Simulation summary

OH-terminated anatase TiO2(001) (4.7 terminal OH nm⁻²), surface Ti atom (bonded to 5 O, and to O of the adsorbate; 1.6 Å below the adsorbate-free surface's top heavy atom) beside intact adsorbed EtOH, 0.78 nm⁻² coverage
functional: HSE06 ΔSCF on r2SCAN+rVV10 geometries
remark: the real surface's full reconstruction is left out; less sure for a transition metal in a compound
Ti 2p3/2 chemical shift referenced to the substrate's own Ti 2p3/2 line: 0.02 eV